Simulation summary

We ran r2SCAN on interstitial aluminum (Al_i) diffusion in titanium nitride TiN in No. 225 and found that its Bader charge of Al (in the lowest state) is 2.43 e, its magnetic moment of Al (in the lowest state) is 0.0 μB, its relaxation volume (in the lowest state) is 18.6 Å³, its shortest Al-N distance (in the lowest state) is 1.80 Å and its shortest Al-Ti distance (in the lowest state) is 2.27 Å.
We ran RPBE//rev-vdW-DF2 on decomposition of adsorbed SiH3OH to adsorbed SiH3 and adsorbed OH on the Mo(321) surface (remark: not checked against measurements) and found that its reaction energy (each species adsorbed separately) is -1.17 eV.